Simulation summary

At the B2GP-PLYP-D3(BJ)//ωB97X-D3(BJ) level, the EI fragmentation H2SO4 + e⁻ → [OH]⁺ + SO2(OH) + 2e⁻ (gas phase) (parent molecule: sulfuric acid) (remark: not checked against measurements) shows a reaction threshold energy from thermochemistry at 0 K of 16.68 eV.
According to ωB97M-V//ωB97X-D3(BJ), the gas-phase dissociative electron attachment e⁻ + W(vinyl)Cl5 → W(vinyl)Cl4⁻ + Cl (remark: not checked against measurements; far from the other functionals) has a reaction threshold energy from thermochemistry at 0 K of -1.46 eV.
According to CCSD(T)//ωB97X-D3(BJ), the gas-phase dissociative ionization e⁻ + SnMe3(vinyl) → SnMe2(vinyl)⁺ + CH3 + 2 e⁻ (remark: not checked against measurements) has a reaction threshold energy from thermochemistry at 0 K of 9.30 eV.
According to B2GP-PLYP-D3(BJ)//ωB97X-D3(BJ), the polar dissociation of an isolated ZrFCl2 molecule to ZrFCl⁺ and Cl⁻ by electron impact (remark: not checked against measurements) has a reaction threshold energy from thermochemistry at 0 K of 9.07 eV.
According to PBE0-D3(BJ)//ωB97X-D3(BJ), the gas-phase dissociative electron attachment e⁻ + InBr3(thf) → InBr2(thf)⁻ + Br (thf: tetrahydrofuran) (remark: not checked against measurements) has a reaction threshold energy from thermochemistry at 0 K of 0.58 eV.
At the ωB97M-V//ωB97X-D3(BJ) level, the ionizing collision of an electron with a free WFCl3 molecule producing WCl3 + F⁺ + 2e (remark: not checked against measurements) shows a reaction threshold energy from thermochemistry at 0 K of 22.51 eV.
According to ωB97M-V//ωB97X-D3(BJ), GeF(NH2)2⁺ formation from gas-phase GeF2(NH2)2 (e⁻ + GeF2(NH2)2 → GeF(NH2)2⁺ + F + 2e⁻) (remark: not checked against measurements) has a reaction threshold energy from thermochemistry at 0 K of 12.63 eV.
At the r²SCAN-D4//ωB97X-D3(BJ) level, the gas-phase dissociative electron attachment e⁻ + ReO2(NMe2) → ReO2⁻ + NMe2 (remark: not checked against measurements) shows a reaction threshold energy from thermochemistry at 0 K of 2.06 eV.
According to PBE0-D3(BJ)//ωB97X-D3(BJ), the EI fragmentation Nb(OH)2 + e⁻ → [OH]⁺ + Nb(OH) + 2e⁻ (gas phase) (remark: not checked against measurements) has a reaction threshold energy from thermochemistry at 0 K of 18.32 eV.
At the PBE0-D3(BJ)//ωB97X-D3(BJ) level, RhF2⁺ formation from gas-phase RhF2Cl (e⁻ + RhF2Cl → RhF2⁺ + Cl + 2e⁻) (remark: not checked against measurements) shows a reaction threshold energy from thermochemistry at 0 K of 12.78 eV.
At the B2GP-PLYP-D3(BJ)//ωB97X-D3(BJ) level, the gas-phase dissociative ionization e⁻ + SiH2Ph → SiH2⁺ + Ph + 2 e⁻ (remark: not checked against measurements) shows a reaction threshold energy from thermochemistry at 0 K of 12.24 eV.
At the r²SCAN-D4//ωB97X-D3(BJ) level, the gas-phase dissociative electron attachment e⁻ + AlMeCl → AlCl + CH3⁻ (remark: not checked against measurements) shows a reaction threshold energy from thermochemistry at 0 K of 1.73 eV.
According to PBE0-D3(BJ)//ωB97X-D3(BJ), the ionizing collision of an electron with a free CHFBr2 molecule producing CHBr2 + F⁺ + 2e has a reaction threshold energy from thermochemistry at 0 K of 21.90 eV.
At the PBE0-D3(BJ)//ωB97X-D3(BJ) level, the gas-phase dissociative electron attachment e⁻ + Ru(EtCp)Me(CO)2 → RuMe(CO)2 + EtCp⁻ (remark: not checked against measurements) shows a reaction threshold energy from thermochemistry at 0 K of 2.49 eV.
At the PBE0-D3(BJ)//ωB97X-D3(BJ) level, the OAc⁻ + SiH3 fragmentation channel in DEA to gaseous SiH3(OAc) (remark: not checked against measurements) shows a reaction threshold energy from thermochemistry at 0 K of 1.54 eV.
At the r²SCAN-D4//ωB97X-D3(BJ) level, the gas-phase dissociative ionization e⁻ + SiCl2(SMe2) → SiCl(SMe2)⁺ + Cl + 2 e⁻ (remark: not checked against measurements) shows a reaction threshold energy from thermochemistry at 0 K of 10.54 eV.
At the r²SCAN-D4//ωB97X-D3(BJ) level, the gas-phase dissociative electron attachment e⁻ + Mg(NMe2) → Mg + NMe2⁻ (remark: not checked against measurements) shows a reaction threshold energy from thermochemistry at 0 K of 0.93 eV.
At the CCSD(T)//ωB97X-D3(BJ) level, the polar dissociation of an isolated CH2BrI molecule to CH2I⁺ and Br⁻ by electron impact (remark: not checked against measurements) shows a reaction threshold energy from thermochemistry at 0 K of 7.70 eV.
At the CCSD(T)//ωB97X-D3(BJ) level, the gas-phase ion-pair formation e⁻ + GaH3(C2H4) → GaH2(C2H4)⁺ + H⁻ + e⁻ (remark: not checked against measurements) shows a reaction threshold energy from thermochemistry at 0 K of 8.85 eV.
According to ωB97M-V//ωB97X-D3(BJ), the gas-phase ion-pair formation e⁻ + NbMe5 → NbMe4⁺ + CH3⁻ + e⁻ (remark: not checked against measurements) has a reaction threshold energy from thermochemistry at 0 K of 8.02 eV.
According to ωB97M-V//ωB97X-D3(BJ), the gas-phase dissociative electron attachment e⁻ + SiH2(OtBu) → SiH2⁻ + OtBu (remark: not checked against measurements) has a reaction threshold energy from thermochemistry at 0 K of 2.66 eV.
According to r²SCAN-D4//ωB97X-D3(BJ), the ionizing collision of an electron with a free SnCl(OH)3 molecule producing Sn(OH)3 + Cl⁺ + 2e (remark: not checked against measurements) has a reaction threshold energy from thermochemistry at 0 K of 16.67 eV.
At the PBE0-D3(BJ)//ωB97X-D3(BJ) level, the process e⁻ + ZnCl2(C2H4) → ZnCl(C2H4)⁻ + Cl (DEA, gas phase, product anion as loosely associated fragments) (remark: not checked against measurements) shows a reaction threshold energy from thermochemistry at 0 K of 2.44 eV.
According to r²SCAN-D4//ωB97X-D3(BJ), the gas-phase dissociative ionization e⁻ + GeMe3I → GeMe2I⁺ + CH3 + 2 e⁻ (remark: not checked against measurements) has a reaction threshold energy from thermochemistry at 0 K of 9.89 eV.